When tetragonal LaB₁₂Pb [P4/mmm] is calculated with MACE-MPA-0 (machine-learned potential), the formation energy is -0.24 eV/atom.

When trigonal AlBCTe [P3m1] is calculated with rVV10, the formation energy is 0.45 eV/atom.

We ran rev-vdW-DF2 on Pb4SSe3 [Pmm2] and found that its formation energy is -0.59 eV/atom.

We ran DFT-PBEsol on tetragonal AgCuAl₂S₄ [I4̄] and found that its formation energy is -0.80 eV/atom.

When rhombohedral ScBi₂GaO₆ [R3] is calculated with DFT-PBEsol (remark: doubtful: it includes the strain energy of another functional's geometry), the formation energy is -2.03 eV/atom.

We ran DFT-PBEsol on monoclinic Ge₃Si₃N₈ [Pm] (remark: doubtful) and found that its formation energy is -0.64 eV/atom.

When trigonal Si₃CSn₂ [P3m1] is calculated with SCAN, the formation energy is 0.40 eV/atom.

We ran DFT (LDA) on hexagonal tin monocarbide (SnC) [P6₃mc] (starting from P63mc structure 2) (remark: doubtful: it includes the strain energy of another functional's geometry) and found that its formation energy is 0.84 eV/atom.

When GeSnSeTe [P4/mmm] is calculated with DFT-PBEsol (remark: doubtful: it includes the strain energy of another functional's geometry), the formation energy is -0.21 eV/atom.

We ran DFT-PBEsol on tetragonal Co₃Fe₂Ni₅ [P4/mmm] (remark: doubtful: it includes the strain energy of another functional's geometry) and found that its formation energy is 0.13 eV/atom.

When rhombohedral Na₂SnMoO₆ [R3̄] is calculated with DFT-PBE (remark: doubtful: it includes the strain energy of another functional's geometry), the formation energy is -1.81 eV/atom.

We ran DFT-r2SCAN on orthorhombic YGa₂N₃ [Cmcm] and found that its formation energy is -0.63 eV/atom.

When Ti3C2Ge [P63/mmc] is calculated with DFT-PBEsol, the formation energy is -0.94 eV/atom.

When Sr2HfTiO6 [Amm2] (started as Amm2) is calculated with DFT-PBEsol, the formation energy is -3.30 eV/atom.

When tetragonal BaCaNb₂O₆ [P4/mmm] is calculated with DFT-r2SCAN, the formation energy is -3.04 eV/atom.

We ran PET-OMAD-S (machine-learned potential) on tetragonal In₂PAs [P4̄m2] and found that its formation energy is -0.20 eV/atom.